Calculated properties

crystal  space group  case  functional  remark  result
gas-phase reaction RuCp(SiH3)(CO)2 → RuCp(SiH3)(CO) + CO  -  -  ωB97M-V//PBE0-D3(BJ)  this method missed its lab check  bond dissociation enthalpy, ΔH_298 175.4 kJ/mol; ΔG_rxn at 298 K and 1 bar 128 kJ/mol; ΔG_rxn at 500 K and 1 bar 95 kJ/mol; ΔG_rxn at 700 K and 1 bar 62 kJ/mol
silicon atom adsorbed on the (111) surface of iridium  -  1.7 Si atoms/nm², most stable site  rev-vdW-DF2  -  maximum relaxation distance of any host atom 0.11 Å; lattice distortion energy of the host 0.17 eV
Ca-substituted polar orthorhombic Hf0.5Zr0.5O2 with Ca on 3.12% of cation sites and 1.56% of the O sites vacant to compensate it  -  (111) film at +1% biaxial strain, one quasi-random Zr16Hf15CaO63 cell  r2SCAN+rVV10  -  cell volume normalized per cation site 34.07 Å³; mean polar displacement of the anions from their fluorite sites 0.267 Å; in-plane film stress, averaged over the two in-plane directions (tensile > 0) 3.6 GPa
the aqueous cleavage of the Ti-N bond of Ti(OH)3-NHTi(OH)3 (a cluster model of the oxidised surface of a nitride of Ti) by HF  -  3 further explicit waters, etchant at 1 mol/L, a path on which the metal first binds the new group  LC-ωPBE-D3(BJ)/SMD//B3LYP-D4  this method missed its lab check; includes the metal's uptake of water; the metal may hold too few waters; forms with a further bridge, which can be much lower, were left out  Gibbs free energy of association of the separated reactants into the reactant complex at 25 °C -29.0 kJ/mol; first transition-state free energy referenced to the reactants at infinite separation (titanium–fluorine bond formation, 25 °C) -18.3 kJ/mol; relative Gibbs energy ΔG of the intermediate (bond uncleaved, incoming non-water group bound to the metal, 25 °C, separated reactants as zero) -46.5 kJ/mol; Gibbs free energy change ΔG on going from the separated reactants to the second TS (Ti–N scission) at 25 °C -22.0 kJ/mol; Gibbs energy ΔG of the post-reactive complex relative to the reactants at infinite separation (25 °C) -101.0 kJ/mol
Ni  Fm-3m  cadmium impurity atom on the (111) facet, unreconstructed, with the B step (close-packed, with a triangular microfacet), on the vicinal (332) surface with terraces 11.3 Å wide, one Cd per 7.3 Å of step, with Cd in place of a top-layer Ni atom at the step's foot  DFT-PBEsol  -  atomic magnetic moment of cadmium 0.0 μ_B
reactant complex of the gas-phase ligand exchange Sn(N(CH3)2)4 + AlH3 → SnH(N(CH3)2)3 + AlH2(N(CH3)2)  -  singlet  ωB97X-D3(BJ)  -  r_Al–N (bond formed during the reaction) 1.97 Å; Mayer bond order of the Al–N bond formed in the reaction 0.58
hydroxylated monoclinic HfO2(-111), with 2.3 terminal OH and 2.3 bridging OH per nm²  -  Cl atom (in C10H10ClHf; bonded to Hf, and to Hf of the surface) of the adsorbed product of the step O-H* + HfCp2Cl2 → O-Hf(C5H5)2Cl* + HCl, coverage 0.76 per nm²  r2SCAN on r2SCAN+rVV10 geometries  the product may have lower forms  net Bader charge of the chlorine atom in the ground state -0.69 e; Bader atomic charge q(Cl) in the core-hole final state, hole charge counted 0.02 e; core-hole-induced increase in the adsorbate's Bader electron count (overestimates CT) 0.15
monoclinic (P21/c) ZrO2 with Sc on 6.25% of the cation sites and compensating vacancies on 1.56% of the O sites  -  clamped to the polar phase's (111) plane at +2% biaxial strain, in its own lowest orientation, one quasi-random Zr30Sc2O63 cell  DFT (LDA)  not checked against measurements  ε_r^S (static, mean) 20.5; static permittivity normal to the film at fixed strain, with its long axis at about 55° to the film's normal, its twofold axis at about 55° to the film's normal and the normal within its obtuse angle 21.0; average ion-clamped dielectric constant ε_∞ 5.41; ε_min^S (static, smallest principal value) 17.8; intermediate principal static κ at fixed strain 21.4; largest principal static ε_r at constant strain 22.3